DFT results

## MoOF4(ads) on H-precovered Mo(110) with an H areal density of 10.7 × 10^14 cm⁻², in-plane cell area 1.12 nm²
rev-vdW-DF2 results
remark: this method missed its lab check on clean surfaces
adsorption energy (negative if bound): -2.96 eV

## SiH3(NMe2) adsorbed on α-cristobalite SiO2(101) with 4.9 Si-CH3 per nm², not dissociated, surface concentration 0.61E14 cm-2
RPBE-D3//r2SCAN+rVV10 results
remark: not checked against measurements
adsorption energy (negative if bound): -0.38 eV

## SiH3(NMe2) adsorbed on Si(100)-(2×1), with one NH2 and one H on each dimer, and every NH2 on the same side of the row, coverage 0.85 per nm², intact
r2SCAN+rVV10 results
remark: not checked against measurements
adsorption energy (negative if bound): -0.39 eV

## CH4 adsorbed on an amorphous Al2O3 surface carrying 7.2 F per nm², not dissociated, surface concentration 0.90E14 cm-2
HSE06-D3//r2SCAN+rVV10 results
remark: not checked against measurements; one small patch, and a learned potential made the glass; the surface is metastable, as it has a lower form
adsorption energy (negative if bound): -0.28 eV